| compound | system | theory | remark | result |
|---|---|---|---|---|
| BH3 adsorbed on Mo(321) | - | r2SCAN+rVV10//rev-vdW-DF2 | the same calculation in rev-vdW-DF2 missed its lab check on binding energies | G$_{ads}$ (harmonic), 10 Pa, 200 °C -1.99 eV; G$_{ads}$ (harmonic), 10 Pa, 300 °C -1.74 eV; G$_{ads}$ (harmonic), 10 Pa, 400 °C -1.50 eV |
| reaction Ru(cyclo[C(CH2CH2)CHCHCHCH])(dmpd)* → Ru(dmpd)* + cyclo[C(CH2CH2)CHCHCHCH]* on Ru(10-11) | dmpd: 2,4-dimethylpentadienyl | RPBE//rev-vdW-DF2 | - | barrier height from the adsorbed reactant to the transition state 0.29 eV |
| SiI2CH3 adsorbed on Si-terminated Mo3Si(110) | - | rev-vdW-DF2 | this method missed its lab check | E$_{f}$ (vs. CH$_{4}$(g), SiH$_{4}$(g), HI(g), H$_{2}$(g)) -3.25 eV |
| Si(GeH$_{3}$)(SiH$_{3}$)(OH)-H + H2O (aqueous Si-H cleavage, SiGe cluster model) | model with 3 extra explicit waters, reacting directly in pure water without forming an adduct | ωB97M-V/SMD//B3LYP-D4 | this method missed its lab check | overall free-energy barrier ΔG‡ (25 °C, largest climb from the reactants or any earlier minimum) 108.3 kJ mol⁻¹; common logarithm of the transition-state theory (TST) rate per bond per second in pure water at 25 °C -6.2 |
| wz-GaN:Li,Si with 4.17% Li and 8.33% Si as percentages of all cation sites | no applied stress, one SQS realization with cell contents Ga$_{42}$Si$_{4}$Li$_{2}$N$_{48}$ | DFT-LDA | not checked against measurements | thickness-mode electromechanical coupling coefficient kt² 1.8 % |
| parallel-stacked bilayer MoS$_{2}$ in AbA BcB registry | under -1% biaxial strain, stacking listed bottom to top, anions in uppercase | optB86b-vdW | not checked against measurements | electrostatic potential jump from the vacuum below to the vacuum above -54.9 mV; interlayer shear mode frequency in the rigid-layer approximation 21.6 cm^-1; rigid-layer LBM frequency 35.8 cm^-1; energy splitting of the two highest occupied bands at K 59 meV; average electrostatic potential at the top-layer atoms relative to the bottom-layer atoms -53.0 mV |
| anatase (TiO$_{2}$) | vanadium-for-titanium substitution, in the q = +1 charge state | r2SCAN meta-GGA | such values missed their lab check, which had only other elements | Ti 2p initial-state CLS (binding-energy scale, perfect-crystal reference) of one atom at a distance of 3.0 Å from the defect centre 0.12 eV; initial-state chemical shift of the Ti 2p binding energy with respect to the defect-free host, averaged over 3 atoms located 3.1 Å from the center of the defect 0.09 eV; initial-state chemical shift of the Ti 2p binding energy with respect to the defect-free host, averaged over 3 atoms located 3.8 Å from the center of the defect 0.10 eV |
| otherwise clean AlN(11-20) | reaction OH* → O* + H* (decomposition of an adsorbed fragment; the group's H moves to a surface N atom that is three or more bonds from its site, and its O atom bonds to a surface Al atom that is two bonds from its site) at two bonded surface atoms (Al-OH and N-H), cell area 1.07 nm² | transition-state theory on r2SCAN+rVV10 | this method missed its lab check on barriers | log₁₀[k(1100 °C)/s⁻¹] for the barrier-crossing step 7.5; log₁₀[k(1350 °C)/s⁻¹] for the barrier-crossing step 8.3; log₁₀[k(1600 °C)/s⁻¹] for the barrier-crossing step 8.8 |
| gas-phase reaction Zn(tfac)2 → Zn(tfac) + tfac | tfac: trifluoroacetylacetonato | CCSD(T)//PBE0-D3(BJ) | not checked against measurements | BDE at 298 K 441.2 kJ mol⁻¹ |
| N–O bond scission of NO* to N* + O* over Cu(111) | - | optB88-vdW//rev-vdW-DF2 | not checked against measurements | energy change of the surface reaction, each species adsorbed on its own -0.20 eV |
| amorphous In-Zn mixed oxide with a molar In-to-Zn ratio of 1:1 | O atom (bonded to 4 In at 2.15 to 2.32 Å), defect-free, melt-quenched sample 1 | LAK on r2SCAN geometries | such values missed their lab check; a learned potential made the glass | electric quadrupole coupling constant C_Q of the O-17 nucleus -2.77 MHz |
| aqueous-phase deprotonation reaction [MnCl(H$_{2}$O)$_{5}$]²⁺ → [MnCl(OH)(H$_{2}$O)$_{4}$]⁺ + H⁺ | - | LC-ωPBE-D3(BJ)/SMD//B3LYP-D4 with no outer waters and a literature proton hydration energy | the same calculation in ωB97M-V/SMD missed its lab check; the method's mean absolute error on like measurements is 4.1 log units | negative base-10 logarithm of the acid dissociation constant at 25 °C -5.0 |